First-principles data

| Formula | Space group | Theory | Remark | Result | lab value |
|---|---|---|---|---|---|
| Heusler Pd2HfAl | Fm-3m | r²SCAN+rVV10 | - | energy of formation -0.83 eV per atom | - |
| rutile CoF$_2$ | - | DFT-r2SCAN | - | bulk modulus 119 GPa | bulk modulus 102 GPa |
| orthorhombic SmAlO$_3$ | - | DFT-PBE | of the electrons alone, at long wavelengths | refractive index 2.09; birefringence 0.0413 | - |
| Fe7C3 | Pnma | rev-vdW-DF2 | - | energy of formation 0.00 eV per atom | - |
| zinc-blende GaN | F-43m | revTPSS | - | calculated band gap 1.45 eV | band gap 3.3 eV (zincblende, 0 K) |
| Ca$_{12}$Al$_{14}$O$_{33}$ | I-4 | r²SCAN0 | - | highest phonon at Γ with LO-TO splitting 959 cm⁻¹ | - |
| CdCr$_2$Se$_4$ spinel | - | PBE+U | - | static permittivity 14.2 | static permittivity 10.27 (spinel, 79 K) |
| Na3MoO4Cl | P4/nmm | r²SCANh | - | calculated band gap 5.75 eV | - |